Calculated properties

Q: What does r²SCAN give for YFe2BC in Cmcm?
A: The largest sphere-integrated spin magnetic moment is 1.98 μB and the energy of the lowest competing magnetic order relative to the lowest altermagnetic order is -162 meV per magnetic atom.